compound	space group	case	functional	result
CdGaSbTe	#160	temperature: 300, grain: 50	r²SCAN+rVV10	lattice thermal conductivity along c at 300 K by the Boltzmann equation in r2SCAN 5.79 W/(m K)
LuInO3	#73	temperature: 300	DFT-r2SCAN	lattice thermal conductivity along c at 300 K by the Boltzmann equation in r2SCAN 9.73 W/(m K); rise in the lattice thermal conductivity in r2SCAN at 300 K with one isotope of each element 0.03 %
Cu2CdSiSe4	#121	temperature: 300	DFT-r2SCAN	lattice thermal conductivity along c at 300 K by the Boltzmann equation in r2SCAN 3.03 W/(m K)
LaScTeO6	#149	temperature: 300, grain: 20	DFT-r2SCAN	lattice thermal conductivity along c at 300 K by the Boltzmann equation in r2SCAN 5.77 W/(m K)
Hf3SnO8	#2	temperature: 300	DFT-r2SCAN	lattice thermal conductivity along c at 300 K by the Boltzmann equation in r2SCAN 6.55 W/(m K)
MgIn2S4	#91	temperature: 300, grain: 50	r²SCAN+rVV10	lattice thermal conductivity along c at 300 K by the Boltzmann equation in r2SCAN 6.19 W/(m K); share of the lattice thermal conductivity in r2SCAN with dispersion forces at 300 K that is left in grains of 50 nm 31.4 %
Mg2HgS3	Cmc21	temperature: 300	r²SCAN+rVV10	lattice thermal conductivity along c at 300 K by the Boltzmann equation in r2SCAN 2.88 W/(m K)
LaSc3Se6	#11	-	DFT-r2SCAN	lattice thermal conductivity along c at 300 K by the Boltzmann equation in r2SCAN 1.85 W/(m K)
CdGaSbS	#31	temperature: 300	r²SCAN+rVV10	lattice thermal conductivity along c at 300 K by the Boltzmann equation in r2SCAN 9.07 W/(m K)
tetragonal ZrOS	#129	temperature: 300	r²SCAN+rVV10	lattice thermal conductivity along c at 300 K by the Boltzmann equation in r2SCAN 11.83 W/(m K)
AgCuZnSiTe4	#82	temperature: 300	DFT-r2SCAN	lattice thermal conductivity along c at 300 K by the Boltzmann equation in r2SCAN 2.98 W/(m K)
AgMgGaTe3	#20	temperature: 300	r²SCAN+rVV10	lattice thermal conductivity along c at 300 K by the Boltzmann equation in r2SCAN 2.01 W/(m K)